Q: What does r²SCAN give for NiSbS (No. 14)?
A: The plasma frequency is 2.51 eV, the rms Fermi velocity is 3.32 ×10⁵ m/s, the resistivity times mean free path is 28.4 ×10⁻¹⁶ Ω m², the lowest plasma frequency is 2.12 eV, the highest plasma frequency is 2.81 eV and the resistivity times mean free path along best axis is 23.9 ×10⁻¹⁶ Ω m².

Q: What does r²SCAN give for YZr5Ru6 (No. 65)?
A: The plasma frequency is 4.71 eV, the rms Fermi velocity is 7.75 ×10⁵ m/s, the resistivity times mean free path is 17.7 ×10⁻¹⁶ Ω m², the lowest plasma frequency is 4.63 eV, the highest plasma frequency is 4.82 eV and the resistivity times mean free path along best axis is 17.1 ×10⁻¹⁶ Ω m².

Q: What does r²SCAN give for Mg4Ir2InSi (No. 187)?
A: The plasma frequency is 4.81 eV, the rms Fermi velocity is 5.07 ×10⁵ m/s, the resistivity times mean free path is 12.9 ×10⁻¹⁶ Ω m², the lowest plasma frequency is 2.86 eV, the highest plasma frequency is 5.53 eV and the resistivity times mean free path along best axis is 10.8 ×10⁻¹⁶ Ω m².

Task: estimate the r²SCAN result for TiMnCo2Ir2Ga2 (P-4m2).
Answer: plasma frequency 2.58 eV, rms Fermi velocity 3.97 ×10⁵ m/s, resistivity times mean free path 30.5 ×10⁻¹⁶ Ω m², lowest plasma frequency 2.03 eV, highest plasma frequency 2.81 eV and resistivity times mean free path along best axis 26.3 ×10⁻¹⁶ Ω m²

Q: What does r²SCAN give for VMoGaC (No. 164)?
A: The plasma frequency is 4.20 eV, the rms Fermi velocity is 4.54 ×10⁵ m/s, the resistivity times mean free path is 13.8 ×10⁻¹⁶ Ω m², the lowest plasma frequency is 1.96 eV, the highest plasma frequency is 4.96 eV and the resistivity times mean free path along best axis is 10.4 ×10⁻¹⁶ Ω m².

Q: What does r²SCAN give for MgAu8In2 (No. 12)?
A: The plasma frequency is 6.42 eV, the rms Fermi velocity is 10.9 ×10⁵ m/s, the resistivity times mean free path is 13.5 ×10⁻¹⁶ Ω m², the lowest plasma frequency is 5.70 eV, the highest plasma frequency is 7.01 eV and the resistivity times mean free path along best axis is 11.4 ×10⁻¹⁶ Ω m².

Q: What does r²SCAN give for Y3RhPd2Sn3 (No. 189)?
A: The plasma frequency is 3.14 eV, the rms Fermi velocity is 4.56 ×10⁵ m/s, the resistivity times mean free path is 23.5 ×10⁻¹⁶ Ω m², the lowest plasma frequency is 2.12 eV, the highest plasma frequency is 4.53 eV and the resistivity times mean free path along best axis is 11.9 ×10⁻¹⁶ Ω m².

Q: What does r²SCAN give for Sr4Pd3Zn (No. 25)?
A: The plasma frequency is 3.20 eV, the rms Fermi velocity is 4.51 ×10⁵ m/s, the resistivity times mean free path is 25.6 ×10⁻¹⁶ Ω m², the lowest plasma frequency is 2.46 eV, the highest plasma frequency is 3.93 eV and the resistivity times mean free path along best axis is 18.4 ×10⁻¹⁶ Ω m².

Task: estimate the r²SCAN result for Sr6Ag3Ge5 (Cm).
Answer: plasma frequency 1.91 eV, rms Fermi velocity 2.85 ×10⁵ m/s, resistivity times mean free path 47.4 ×10⁻¹⁶ Ω m², lowest plasma frequency 0.97 eV, highest plasma frequency 2.60 eV and resistivity times mean free path along best axis 27.8 ×10⁻¹⁶ Ω m²

Task: estimate the r²SCAN result for TaSn2 (Fddd).
Answer: plasma frequency 3.52 eV, rms Fermi velocity 4.57 ×10⁵ m/s, resistivity times mean free path 19.2 ×10⁻¹⁶ Ω m², lowest plasma frequency 3.17 eV, highest plasma frequency 3.90 eV and resistivity times mean free path along best axis 15.5 ×10⁻¹⁶ Ω m²

Task: estimate the r²SCAN result for Sc12ZnAl3 (No. 123).
Answer: plasma frequency 2.27 eV, rms Fermi velocity 2.25 ×10⁵ m/s, resistivity times mean free path 25.3 ×10⁻¹⁶ Ω m², lowest plasma frequency 2.08 eV, highest plasma frequency 2.36 eV and resistivity times mean free path along best axis 23.0 ×10⁻¹⁶ Ω m²

Q: What does r²SCAN give for Nb2W3Mo2 (R-3m)?
A: The plasma frequency is 6.51 eV, the rms Fermi velocity is 7.90 ×10⁵ m/s, the resistivity times mean free path is 9.61 ×10⁻¹⁶ Ω m², the lowest plasma frequency is 6.18 eV, the highest plasma frequency is 6.67 eV and the resistivity times mean free path along best axis is 9.41 ×10⁻¹⁶ Ω m².

Task: estimate the r²SCAN result for La8Rh2Ir3 (No. 12).
Answer: plasma frequency 2.35 eV, rms Fermi velocity 3.24 ×10⁵ m/s, resistivity times mean free path 31.2 ×10⁻¹⁶ Ω m², lowest plasma frequency 2.21 eV, highest plasma frequency 2.60 eV and resistivity times mean free path along best axis 26.0 ×10⁻¹⁶ Ω m²

Task: estimate the r²SCAN result for Ni5Pt (No. 65).
Answer: plasma frequency 6.57 eV, rms Fermi velocity 3.95 ×10⁵ m/s, resistivity times mean free path 5.77 ×10⁻¹⁶ Ω m², lowest plasma frequency 6.52 eV, highest plasma frequency 6.65 eV and resistivity times mean free path along best axis 5.46 ×10⁻¹⁶ Ω m²

Task: estimate the r²SCAN result for Ba3Sr4Ca (Immm).
Answer: plasma frequency 1.60 eV, rms Fermi velocity 3.18 ×10⁵ m/s, resistivity times mean free path 67.1 ×10⁻¹⁶ Ω m², lowest plasma frequency 1.35 eV, highest plasma frequency 2.00 eV and resistivity times mean free path along best axis 45.2 ×10⁻¹⁶ Ω m²

Task: estimate the r²SCAN result for NaCoNbS3 (P21/m).
Answer: plasma frequency 0.64 eV, rms Fermi velocity 1.35 ×10⁵ m/s, resistivity times mean free path 194 ×10⁻¹⁶ Ω m², lowest plasma frequency 0.15 eV, highest plasma frequency 1.07 eV and resistivity times mean free path along best axis 72.1 ×10⁻¹⁶ Ω m²